Calculated properties

Within r²SCAN, rhombohedral CHf2P (space group R-3m) is found to have a permittivity at 633 nm (ε1) of 10 and a permittivity at 633 nm (ε2) of 11.
Within r2SCAN+rVV10, CsLiSrBr4 (space group P21/m) is found to have a nearest neighbours (Li–Br) of 2.44 Å, a nearest neighbours (Sr–Br) of 3.03 Å and a nearest neighbours (Cs–Br) of 3.46 Å.